Simulation summary

| compound | system | functional | remark | thermochemical threshold Eth(0 K) [eV] |
|---|---|---|---|---|
| the gas-phase dissociative ionization e⁻ + SI → S⁺ + I + 2 e⁻ | - | r2SCAN-D4//ωB97X-D3(BJ) | not checked against measurements | 12.74 |
| electron-impact ion-pair formation from gas-phase W(PF₃)₂ yielding W(PF₃)⁺ and PF₃⁻ | - | ωB97M-V//ωB97X-D3(BJ) | not checked against measurements | 8.72 |
| gas-phase DI channel e⁻ + LaI₃ → 2e⁻ + LaI₂⁺ + I | - | B2GP-PLYP-D3(BJ)//ωB97X-D3(BJ) | not checked against measurements; includes a large, rough spin-orbit shift | 9.74 |
| dissociative electron ionisation of an isolated CH₂FBr molecule giving neutral CH₂Br, F⁺ and 2 outgoing electrons | - | r2SCAN-D4//ωB97X-D3(BJ) | - | 22.05 |
| gas-phase dissociative ionization e⁻ + Ti(C5Me5)(OMe) → Ti(OMe)⁺ + C5Me5 + 2 e⁻ | - | B2GP-PLYP-D3(BJ)//ωB97X-D3(BJ) | not checked against measurements | 10.55 |
| reaction TaOCl₂(g) + e⁻ → TaOCl(g) + Cl⁻(g) | - | ωB97M-V//ωB97X-D3(BJ) | not checked against measurements; a ground state's spin is unsure; spin-contaminated; lacks the spin-orbit correction | 1.72 |
| gas-phase dissociative electron attachment e⁻ + TaCl5(NHMe2) → TaCl5⁻ + HNMe2 | - | B2GP-PLYP-D3(BJ)//ωB97X-D3(BJ) | not checked against measurements | -1.03 |
| gas-phase dissociative ionization e⁻ + InMe2(NCO) → InMe2 + NCO⁺ + 2 e⁻ | - | r2SCAN-D4//ωB97X-D3(BJ) | not checked against measurements | 15.75 |
| gas-phase ion-pair formation e⁻ + Mo(NCMe) → Mo⁻ + MeCN⁺ + e⁻ | NCMe: acetonitrile | B2GP-PLYP-D3(BJ)//ωB97X-D3(BJ) | not checked against measurements | 12.22 |
| gas-phase DI process e⁻ + InO₂ → InO⁺ (weakly associated fragments) + O + 2e⁻ | - | CCSD(T)//ωB97X-D3(BJ) | not checked against measurements; a large triples correction | 11.29 |
| electron-induced heterolytic cleavage TeH(CF₃) → Te(CF₃)⁺ + H⁻ in the gas phase | - | PBE0-D3(BJ)//ωB97X-D3(BJ) | not checked against measurements | 11.28 |
| fragmentation of a free CCl molecule into C⁺ + Cl⁻ by inelastic electron scattering | - | ωB97M-V//ωB97X-D3(BJ) | not checked against measurements | 11.90 |
| gas-phase dissociative ionization e⁻ + SiMe2F → SiMeF + CH3⁺ + 2 e⁻ | - | B2GP-PLYP-D3(BJ)//ωB97X-D3(BJ) | not checked against measurements | 12.13 |
| electron-induced heterolytic cleavage PtF₂ → PtF⁺ + F⁻ in the gas phase | - | B2GP-PLYP-D3(BJ)//ωB97X-D3(BJ) | not checked against measurements; a ground state's spin is unsure | 11.05 |
| the gas-phase dissociative electron attachment e⁻ + InMe2Et → InMeEt⁻ + CH3 | - | r2SCAN-D4//ωB97X-D3(BJ) | not checked against measurements | 1.21 |
| gas-phase dissociative ionization e⁻ + SbCl2(NMe2) → SbCl(NMe2) + Cl⁺ + 2 e⁻ | - | CCSD(T)//ωB97X-D3(BJ) | not checked against measurements | 16.40 |
| the gas-phase ion-pair formation e⁻ + PH(OMe) → PH⁻ + OCH3⁺ (rearranged) + e⁻ | - | r2SCAN-D4//ωB97X-D3(BJ) | not checked against measurements | 9.61 |
| ionizing electron–LaCl₃(AsH₃) collision in the gas phase that yields the LaCl₃ cation, a neutral AsH₃ fragment and 2 free electrons | - | B2GP-PLYP-D3(BJ)//ωB97X-D3(BJ) | not checked against measurements | 10.86 |
| the gas-phase dissociative electron attachment e⁻ + WCl(OH) → W(OH)⁻ + Cl | - | PBE0-D3(BJ)//ωB97X-D3(BJ) | not checked against measurements; a ground state's spin is unsure | 3.90 |
| the gas-phase dissociative ionization e⁻ + MoO2Cl → MoOCl + O⁺ + 2 e⁻ | - | CCSD(T)//ωB97X-D3(BJ) | not checked against measurements; a large triples correction | 19.83 |
| reaction Ir(CO)₃(g) + e⁻ → Ir(CO)₂(g) + CO⁺(g) + 2e⁻ | - | CCSD(T)//ωB97X-D3(BJ) | not checked against measurements | 15.32 |
| ionizing electron–Pt(CO)₃(NH₃) collision in the gas phase that yields the Pt(CO)₂(NH₃) cation, a neutral CO fragment and 2 free electrons | - | PBE0-D3(BJ)//ωB97X-D3(BJ) | not checked against measurements | 8.27 |
| dissociative attachment process e + GeBrI → I + GeBr⁻ in the gas phase | - | ωB97M-V//ωB97X-D3(BJ) | not checked against measurements | 1.30 |
| the gas-phase ion-pair formation e⁻ + Sr(OH) → Sr⁺ + OH⁻ + e⁻ | - | r2SCAN-D4//ωB97X-D3(BJ) | not checked against measurements | 8.14 |